Crystal  Symmetry  Method  Result
Ba-Ag-Zn compound Ba5AgZn2  No. 140  r²SCAN  net magnetization 0.010 T; P(E_F) 11 %
CaMgS2 (calcium magnesium sulfide)  No. 123  r²SCAN  conduction-band density-of-states effective mass 0.36 m_0; N_C (300 K) 5.4e+18 cm^-3; energy separation to the next conduction band 0.61 eV; hole eff. mass 0.97 m_0; hole DOS effective mass 1.6 m_0; N_V (300 K) 5.3e+19 cm^-3